{"formula": "Ti diffusion in the Ru bulk", "xc": "RPBE+D4", "remark": "the same calculation in r2SCAN missed its lab check", "Qd, including any defect formation [eV]": 5.43}
{"formula": "Ti transport along the Σ5 (001) twist grain boundary in fcc Ir", "xc": "GGA-PBEsol", "remark": "the same calculation in r2SCAN missed its lab check", "Ea along [310], with any defect formation energy included [eV]": 2.85, "Ea along [1̄30], with any defect formation energy included [eV]": 2.86, "minimum activation energy over directions, referenced to bulk diffusion [eV]": -1.95, "Qgb − Qv + E_seg (minimum over directions, E_seg < 0 for segregation) [eV]": -2.13}
{"formula": "grain boundary diffusion of Zn along the Σ5 (310)[001] symmetric tilt grain boundary in fcc Rh", "xc": "GGA-PBEsol", "remark": "the same calculation in r2SCAN missed its lab check", "Ea along [001], with any defect formation energy included [eV]": 2.26}
{"formula": "O diffusion along the Σ11 (332)[1-10] symmetric tilt grain boundary in bcc Mo", "xc": "GGA-PBEsol", "remark": "the same calculation in r2SCAN missed its lab check", "Ea along [11̄0], with any defect formation energy included [eV]": 2.03, "Ea along [113̄], with any defect formation energy included [eV]": 1.30}